Simulation summary

* a 6-atom Mo cluster on TiN(111), with a full layer of O in the places of the next N, and H on one O in three, lowest heaped or upright form: r²SCAN+rVV10 (remark: an idealized termination) shortest Mo-Mo distance within the cluster 2.33 Å, shortest distance to a surface O atom 2.16 Å, net Bader charge on the cluster 1.50 e, net Hirshfeld spin moment on the cluster 0.0 μB, adhesion energy against the free cluster frozen in this shape (positive if bound) 5.25 eV